Calculated properties

Formula & Case & Functional & Remark & Result \\
\hline
alpha-cristobalite SiO$_2$ (101) surface carrying 4.9 × 10¹⁴ single silanols/cm² & band of the bend of CH bonded to two C and Hf (mixed with the C-C stretch of CH bonded to two C and Hf; the highest in wavenumber of 5 such; 2 modes per cell) at the reacting site after the step O-Hf(C5H5)(NMe2)(OH)* + H2O → O-Hf(C5H5)(OH)2* + HNMe2 (earlier: HfCp(NMe2)3 binds at O-H and loses NMe2 as HNMe2, then H2O replaces the grafted group's NMe2 with OH, releasing HNMe2), 1.6 nm² cell & r2SCAN+rVV10 & such values missed their lab check in r2SCAN+rVV10; the product may have lower forms & harmonic freq. (intensity-weighted avg.) 1463 1/cm; harmonic vibrational frequency upon H-to-D isotopic substitution 1349 1/cm \\
hydroxyl-covered monoclinic HfO$_2$(001) with 7.6 bridged OH groups per nm² & band of the Hf-O stretch of O bonded to three Hf (mixed with the antisymmetric Hf-O stretch of OH bonded to two Hf; antisymmetric Hf-O stretch of O bonded to three Hf; the higher in wavenumber of 2 such; one mode per cell) at the reacting site after the step O-H* + O-HfCl3* → (O)2HfCl2* + HCl (earlier: HfCl4 binds at O-H and loses Cl as HCl; one surface proton had also moved), 1.1 nm² cell & rev-vdW-DF2 & such values missed their lab check in r2SCAN+rVV10; the product may have lower forms; less sure, as it couples to atoms that were held & harmonic frequency 437 1/cm \\
hydroxyl-terminated α-Al$_2$O$_3$(0001) (15.3 μ-OH/nm²) & band of the Ti-O stretch of O bonded to two Al and Ti (mixed with the Al-O stretch of O bonded to two Al and Ti; one mode per cell) at the reacting site after the step O-SiMe3* + TiCl4 → O-TiCl3* + SiMe3Cl (earlier: SiMe3(NMe2) binds at O-H and loses NMe2 as HNMe2), 1.4 nm² cell & GGA-PBEsol & such values missed their lab check in r2SCAN+rVV10; the product may have lower forms & harmonic frequency 752 1/cm \\
β-Si$_3$N$_4$(0001) functionalized with NH$_2$ at 6.0/nm² and NH at 6.0/nm² & band of the Si-N stretch of NH bonded to Ru and Si (one mode per cell) at the reacting site after the step N-H* + RuCp2 → N-Ru(C5H5)* + CpH, 1.5 nm² cell & HSE06-D3(BJ) & such values missed their lab check in r2SCAN+rVV10; the product may have lower forms & harmonic frequency 906 1/cm \\